Calculated properties

Task: estimate the LDA result for the (110) surface of Fe6CoPt2Ni (P4mm) (7.7 Å film).
Answer: net spin moment 2.02 μB/atom

Q: What does r²SCAN give for the (110) surface of HfTiMoNi (F-43m) (6.6 Å film)?
A: The average nearest-neighbor distance ⟨dNN⟩ is 2.641 angstrom, the slab thickness between the outermost nuclei is 4.493 angstrom and the minimum nearest-neighbour distance is 2.580 angstrom.

Q: What does HSE give for a (010) slab of AuTe2Cl (Cm, no. 8) (6.0 Å thick) (remark: doubtful: it includes the strain energy of another functional's geometry)?
A: The surface energy is 0.30 J m-2.

Q: What does GGA-PBEsol give for a rhenium-on-tin substitution in chalcopyrite cadmium tin phosphide (1 out of 10)?
A: The calculated energy gap between occupied and unoccupied states is 0.082 eV.

Q: What does HSE give for Pd2Ni2Zn3 (R-3m, no. 166) (remark: doubtful: it includes the strain energy of another functional's geometry)?
A: The formation enthalpy is -0.36 eV per atom.

Q: What does r2SCAN+D3(BJ)-ATM give for In at the Mo position (In_Mo) (next to 3 S and 3 Se) in Mo2V2S5Se3 (P1, no. 1) (on 1 of 4 sublattice sites) (remark: doubtful: the cells may be in different spin or electronic states, so their differences needn't come from the stated change)?
A: The density of states within about 0.4 eV of the Fermi energy is 0.472 states/eV per atom.

Q: What does GAM give for a (11-20) slab of SrMg2F6 (P-31m, no. 162) (10.5 Å thick) (remark: doubtful: it includes the strain energy of another functional's geometry)?
A: The surface energy is 0.67 J m-2.

Q: What does r²SCAN give for ZrTi2Si2 (P4/mbm, no. 127)?
A: The V/N is 16.3 Å^3/atom.

Task: estimate the HISS result for a (110) slab of ScRuNiZn (F-43m, no. 216) (6.4 Å thick) (remark: doubtful: it includes the strain energy of another functional's geometry).
Answer: surface energy 1.88 J m-2

Q: What does PBEsol+DMFT give for Cs2InCrI6 (Fm-3m, no. 225) (remark: not the ground state)?
A: The highest long-lived on-site d-electron moment in the paramagnetic (PM) phase is 3.613 μB and the largest equal-time local magnetic moment of any d shell is 3.779 μB.

Task: estimate the rev-vdW-DF2 result for a neutral Te-site vacancy (V_Te) in W3MoS6Te2 (P-6m2, no. 187) (36-atom cell, μi = μi(pure element)).
Answer: defect formation enthalpy ΔHf 0.94 eV

Task: estimate the HSEsol result for AlGaSSe2 (Cc) (remark: doubtful: it includes the strain energy of another functional's geometry).
Answer: ΔH_mix relative to Ga2SSe2 (Imm2) and Al2SSe2 (Imm2) 2.163 meV/atom

Q: What does optB86b-vdW give for In at the vanadium position (In_V) in vanadium monosulfide (P-6m2, no. 187) (on 1 of 18 sublattice sites) (remark: doubtful: it includes the strain energy of another functional's geometry)?
A: The substitution energy E_sub is 4.32 eV.

Q: What does SevenNet-l3i5+D3(BJ) (machine-learned potential) give for a neutral Sb vacancy (site 2 of 4) in Bi2Sb4Se4Te5 (P1) (30-atom cell, from the pure elements)?
A: The defect formation enthalpy ΔHf is 0.95 eV.

Q: What does Stillinger-Weber (force field) give for ZnHg5Te6 (P31m)?
A: The compression modulus is 44 GPa.

Task: estimate the GGA-PBEsol result for the (10-10) surface of Sc3RuGa2Al3 (P-62m) (22.9 Å film).
Answer: electron work function 3.65 eV

Q: What does PET-OMat-S+D3(BJ) (machine-learned potential) give for an ultrathin sheet of InSb3S6 (Cmc2_1, no. 36) (1L)?
A: The cleavage energy is 0.55 J m-2.

Q: What does PET-MAD-S 1.6 (machine-learned potential) give for CaMg4Au2 (P4_2/mnm, no. 136) (remark: without LO-TO splitting)?
A: The highest optical phonon frequency at Γ is 314 cm⁻¹.

Task: estimate the HSE result for a (10-11) slab of Au2SnSb2 (R-3m, no. 166) (10.6 Å thick).
Answer: calculated band gap 0.00 eV

Q: What does HISS give for Ti substituting for V in a sheet of V2CdBr6 (1 in 10)?
A: The ionisation energy is 6.52 eV.

Task: estimate the GGA-PBEsol result for Ba2Pt2Al3 (C2/m).
Answer: V/N 23.3 Å^3/atom

Q: What does optB88-vdW give for Cd at the Si position (Cd_Si) in nickel disilicide (Fm-3m, no. 225) (on 1 of 32 sublattice sites) (remark: doubtful)?
A: The density of states within about 0.4 eV of the Fermi energy is 0.305 states/eV per atom.

Task: estimate the GGA-PBEsol result for Mn2SeSO8 (Amm2).
Answer: me* 1.25 m0

Task: estimate the r²SCAN result for a (001) slab of Pd8CuSi2 (Immm, no. 71) (5.7 Å thick).
Answer: surface energy 1.54 J m-2